Computed values

orthorhombic LaPtGe$_2$ (Cmcm) was studied in r2SCAN, where its magnetization M equals 0.00 Bohr magnetons per atom.
Within r2SCAN+rVV10, cubic lead manganite (PbMnO$_3$) (Fd-3m) is found to have a magnetization M of 0.53 Bohr magnetons per atom.
NiVO4 (Cmcm) was studied in PBE+U, where its magnetization M equals 0.17 Bohr magnetons per atom.
Within HSE06, trigonal SrAlGeCl (P3m1) is found to have a magnetization M of 0.00 Bohr magnetons per atom.
monoclinic NaMnZr$_2$F$_{11}$ (C2/m) was studied in r2SCAN+U (remark: the magnetic order is undecided), where its magnetization M equals 0.00 Bohr magnetons per atom.
Within r2SCAN, LaMnNi4 (P6222) (remark: the magnetic order is undecided) is found to have a magnetization M of 0.27 Bohr magnetons per atom.
Within PBE, NbBO4 (I41/amd) is found to have a magnetization M of 0.00 Bohr magnetons per atom.
Within r2SCAN+U, orthorhombic MnFeO$_2$ (Pmc2$_1$) is found to have a magnetization M of 0.25 Bohr magnetons per atom.
Within r2SCAN, orthorhombic NaTiO$_2$F (Pnma) is found to have a magnetization M of 0.00 Bohr magnetons per atom.
monoclinic LiCo$_2$O$_4$ (P2/c) was studied in r2SCAN+U, where its magnetization M equals 0.00 Bohr magnetons per atom.
Within r2SCAN, rhombohedral sodium antimony disulfide (NaSbS$_2$) (R-3m) is found to have a magnetization M of 0.00 Bohr magnetons per atom.
orthorhombic Rb$_3$VSe$_4$ (Pnma) was studied in r2SCAN+rVV10, where its magnetization M equals 0.00 Bohr magnetons per atom.
Within r2SCAN+rVV10, tetragonal SrMn$_2$As$_2$ (I4/mmm) is found to have a magnetization M of 0.00 Bohr magnetons per atom.
monoclinic UNpTiO$_6$ (Pc) was studied in r2SCAN (remark: the magnetic order is undecided), where its magnetization M equals 0.56 Bohr magnetons per atom.
Within r2SCAN, orthorhombic LaScSe$_3$ (Pnma) is found to have a magnetization M of 0.00 Bohr magnetons per atom.
Mg(ClO4)2 (I-4m2) was studied in r2SCAN+rVV10, where its magnetization M equals 0.00 Bohr magnetons per atom.